DFT results

DFT-r2SCAN run on In2O3 (space group Pbcn), +1% biaxial strain in the (001) plane (remark: doubtful) finished: m_h* (harmonic average over directions) = 2.598 mₑ
MS2 run on hexagonal YLaH6O6 (space group P-6), +2.4% (0001) biaxial strain finished: m_h* (harmonic average over directions) = 1.086 mₑ, strain energy per atom = 2.639 meV per atom, average in-plane normal stress (+ tensile, − compressive) = 2.368 GPa
TASK run on monoclinic AlInS3 (space group Cm), uniaxial [010] strain of -2% finished: m_h* (harmonic average over directions) = 0.645 mₑ
PBE+D3 run on In3GaTe2Se2, sheet, +2% uniaxial strain in its plane, at right angles to a shortest lattice vector finished: m_h* (harmonic average over directions) = 0.234 mₑ
SCAN run on orthorhombic SnGe2O6 (space group C222) (remark: doubtful) finished: m_h* (harmonic average over directions) = 3.728 mₑ
DFT-PBEsol run on Ba4Ti3O10 (space group Cmce), -1.2% uniaxial strain along [010] finished: m_h* (harmonic average over directions) = 1.611 mₑ, strain energy per atom = 1.482 meV per atom, uniaxial stress (tension positive) = -2.746 GPa
DFT-PBEsol run on cubic AlKRb2F6 (space group Fm-3m) (remark: doubtful) finished: m_h* (harmonic average over directions) = 6.301 mₑ
DFT-r2SCAN run on monoclinic Hg2Li3SbO6 (space group C2/m) finished: m_h* (harmonic average over directions) = 1.216 mₑ
DFT-PBEsol run on SnS2 (space group Fd-3m) finished: m_h* (harmonic average over directions) = 0.814 mₑ
DFT-PBE run on monoclinic VTaO5 (space group Pm) finished: m_h* (harmonic average over directions) = 1.990 mₑ
DFT-PBEsol run on orthorhombic ordered PbZr0.5Hf0.5O3 (space group Pmm2) (remark: doubtful) finished: m_h* (harmonic average over directions) = 0.560 mₑ
vdW-DF2 run on HfO2 (space group C2/m), -1.6% biaxial strain in the (100) plane (remark: doubtful) finished: m_h* (harmonic average over directions) = 3.229 mₑ
DFT-PBE run on tetragonal PbGeTi2O6 (space group I4mm), -3% (001) biaxial strain finished: m_h* (harmonic average over directions) = 0.874 mₑ, strain energy per atom = 14.56 meV per atom, average in-plane normal stress (+ tensile, − compressive) = -5.624 GPa
DFT-PBEsol run on monoclinic Zn5MgO6 (space group Cm), -1.5% (001) biaxial strain finished: m_h* (harmonic average over directions) = 0.639 mₑ, strain energy per atom = 2.721 meV per atom, average in-plane normal stress (+ tensile, − compressive) = -2.448 GPa
DFT (LDA) run on CdF2, nanosheet (remark: doubtful) finished: m_h* (harmonic average over directions) = 1.740 mₑ
AM05 run on trigonal HfGeSi2O8 (space group P3m1) finished: m_h* (harmonic average over directions) = 1.905 mₑ
DFT-r2SCAN run on monoclinic ZnMgSiO4 (space group C2/m), uniaxial [010] strain of -1% (remark: doubtful) finished: m_h* (harmonic average over directions) = 3.236 mₑ
DFT-PBEsol run on NaSbF6 (space group Fm-3m), -0.8% uniaxial strain along [110] (remark: doubtful) finished: m_h* (harmonic average over directions) = 5.278 mₑ
DFT (LDA) run on defect chalcopyrite Al2CdTe4 finished: m_h* (harmonic average over directions) = 0.267 mₑ
DFT-PBEsol run on orthorhombic GeSnO3 (space group Amm2) finished: m_h* (harmonic average over directions) = 1.762 mₑ
PBEsol+U run on monoclinic NbVO4 (space group P21) finished: m_h* (harmonic average over directions) = 2.014 mₑ, maximum local spin moment = 1.786 μB
revPBE run on monoclinic ordered MgTe0.25Se0.25S0.5 (space group Cm) (remark: doubtful) finished: m_h* (harmonic average over directions) = 0.711 mₑ
DFT-PBEsol run on trigonal ScAlO3 (space group P3m1) (remark: doubtful) finished: m_h* (harmonic average over directions) = 4.000 mₑ
DFT-PBEsol run on trigonal GaCu2ScO4 (space group P312), +3% (0001) biaxial strain (remark: doubtful) finished: m_h* (harmonic average over directions) = 2.615 mₑ